Simulation summary

RuCs4O4 in I4/m, point defect Br_O, 1 in 16
functional: BEEF-vdW
remark: not the ground state; doubtful: the moment doesn't fit the electron count, so bands are partly filled on this k-mesh
theoretical largest spacing between adjacent energy levels near the Fermi level: 0.458 eV
theoretical energy separation between the highest filled and lowest empty states: 0.000 eV